formula & symmetry & case & theory & remark & result \\
\hline
aluminium nitride & - & complex formed by an aluminum vacancy and a nitrogen vacancy, Q = +3, S = 3/2, point group ~Cs & HSE06 hybrid DFT & a state with opposed spins is lower; the ground state is unsure & total net spin on aluminum atoms 0.04 electrons; total net spin on nitrogen atoms 2.96 electrons \\
isolated neutral Ge–Bi atom pair & - & in the lowest electronic state located & scalar-relativistic r2SCAN & - & energy of the HOMO with the atoms 1.4 Å apart -4.36 eV; energy of the HOMO with the atoms 1.5 Å apart -4.75 eV; energy of the HOMO with the atoms 1.6 Å apart -5.11 eV; energy of the HOMO with the atoms 1.8 Å apart -5.71 eV; energy of the HOMO with the atoms 2 Å apart -6.01 eV; energy of the HOMO with the atoms 2.2 Å apart -5.67 eV \\
adsorbate-free monoclinic ZrO$_2$($\bar{1}$11) surface & - & ordered monolayer of the carboxylic acid C19H38O2 (R-COOH → RCOO* + H*, R = octadecyl, H* on a surface anion), 2-molecule cell, 4.51 molecules/nm² & rev-vdW-DF2 & this kind of calculation missed its lab check; such tilts were far too large & mean chain tilt from the substrate normal 42 ° \\
Si⁺ + H⁻ ion-pair channel in gas-phase electron–SiH collisions & - & - & CCSD(T)//ωB97X-D3(BJ) & not checked against measurements & 0 K thermochemical threshold energy 10.44 eV \\
amorphous Al$_2$O$_3$ surface with an OH density of 7.2 nm⁻² & - & reaction CoCp(CO)2 → Co(C5H5)(CO)* + CO (CoCp(CO)2 = dicarbonyl(cyclopentadienyl)cobalt), A = 1.11 nm², P = 10 Pa & transition-state theory on optB88-vdW//r2SCAN+rVV10 & r2SCAN+rVV10 missed its lab check on sticking probabilities; includes a surface proton's move; one patch of a glass that a learned potential made; the slab has a lower form; with estimated vibrations & log10(net TOF / s⁻¹) at 150 °C, without competing reactions -8.0; log10(net TOF / s⁻¹) at 250 °C, without competing reactions -6.5; log10(net TOF / s⁻¹) at 350 °C, without competing reactions -5.5; log10(net TOF / s⁻¹) at 450 °C, without competing reactions -4.7 \\
clean Pt(111) & - & reaction MoCp2H2 → MoH(C5H5)2* + H* (MoCp2H2 = bis(cyclopentadienyl)dihydridomolybdenum), supercell area of 1.07 nm² & r2SCAN+rVV10 & not checked against measurements; its electronic state is in doubt & adsorbed-product state energy with respect to the isolated reactants -2.52 eV \\
B in place of one Co atom 0.2 Å below the Al/Co-terminated CoAl(110) surface & - & - & rev-vdW-DF2 & - & height of B relative to the top atomic plane of the clean surface -0.37 angstrom; B displacement from the ideal lattice site 0.53 angstrom; distance between B and the closest Co atom 2.06 angstrom; distance between B and the closest Al atom 2.16 angstrom; Bader net atomic charge Q(B) -1.37 e; largest atomic displacement in the host lattice 0.28 angstrom \\
GeH4 adsorbed on Si(110), with one H on each top Si atom & - & coverage 0.80 per nm², intact & r2SCAN+rVV10 & - & d$_{min}$(Ge_ads···H_surf), nonbonded 3.07 angstrom; largest change in Ge-H bond length on adsorption 0.003 angstrom \\
gaseous GaH2(CO) & - & name: carbonyldihydridogallium & ωB97M-V//ωB97X-D3(BJ) & not checked against measurements & electron affinity E(optimized neutral) − E(optimized anion) 1.14 eV \\
reaction 2 MoOF4(g) + 2 NH3(g) → Mo(s) + MoO2F2(g) + N2(g) + 6 HF(g) & - & - & r2SCAN+rVV10//rev-vdW-DF2 & this method missed its lab check, putting depositions too far uphill & ΔE$_{el}$ for the reaction 4.25 eV; reaction Gibbs energy at 200 °C with all gaseous species at partial pressures of 1 bar 1.38 eV; reaction Gibbs energy at 300 °C with all gaseous species at partial pressures of 1 bar 0.83 eV; reaction Gibbs energy at 400 °C with all gaseous species at partial pressures of 1 bar 0.28 eV \\
F-43m GaAs containing 8.1×10²⁰ cm⁻³ of Si_Ga defects (3.7% of Ga sites) & - & regularly spaced neutral dopants, constrained to the pristine r2SCAN cell, no SO coupling & LAK on r2SCAN geometries & not checked against measurements & v$_{doped}$/v$_{undoped}$ (band velocity at the Fermi surface, supercell folding corrected) 0.99; unfolded-band spectral weight at k$_F$ 79 %; relative Si weight in the band's Fermi-surface states 8.8 %; projected weight of the undoped band on the atom to be replaced, at the Fermi surface 2.3 % \\
clean Cu(111) & - & tetrakis(dimethylamido)hafnium adsorbed on a full inhibitor layer of benzotriazole (bound by benzotriazole → C6H4N3* + ½ H2; 4.7 per nm²), less one molecule per cell,, supercell area of 1.48 nm² & optB88-vdW//r2SCAN+rVV10 & not checked against measurements & adsorption energy for molecular (undissociated) adsorption, negative if favourable -0.89 eV \\
amorphous Si3N4 with 4.3 NH2 and 4.3 NH per nm² & - & reaction N-H* + HfCp2Cl2 → N-Hf(C5H5)2Cl* + HCl (HfCp2Cl2 = dichlorobis(cyclopentadienyl)hafnium) at a full inhibitor layer of acetic acid (bound by AcOH + NH2* → C2H3O2* + NH3; 4.3 per nm²), 1.16 nm² cell & r2SCAN+rVV10 & not checked against measurements; its edge-sharing tetrahedra may be unusually reactive; one patch of a glass that a learned potential made; the slab has a lower form & reaction energy including product desorption, relative to the separated reactants 2.06 eV \\
trimolybdenum silicide & Pm$\bar{3}$n, no. 223 & antisite mixing between the sublattices, chemical long-range order 0.75 on a scale from 0 for random to 1 for ordered, stationary atoms, mean over directions & LDA + Kubo-Greenwood on PBEsol geometries & not checked against measurements & residual (zero-temperature) resistivity 97.2 uOhm cm \\
non-crystalline In–Ga–Zn oxide with [In]:[Ga]:[Zn] = 3:1:2 & - & In atom (bonded to 5 O at 2.08 to 2.19 Å), quenched, defect-free, sample ID 6 & r2SCAN with semicore states & such values missed their lab check, which had only other elements; a learned potential made the glass & nuclear quadrupole interaction constant C_Q(¹¹⁵In) 144 MHz \\
(101) surface of α-cristobalite SiO$_2$ with 4.9 Q³ silanols/nm² & - & band of the O-H stretch of weakly hydrogen-bonded OH bonded to Si (the lower in wavenumber of 2 such; one mode per cell) at the reacting site after the step O-H* + HfCl4 → O-HfCl3* + HCl, simulation cell of 1.6 nm² & DFT (PBEsol) & not checked against measurements; the product may have lower forms; rough, from few k-points & IR intensity per cell summed over both in-plane directions 790 km/mol \\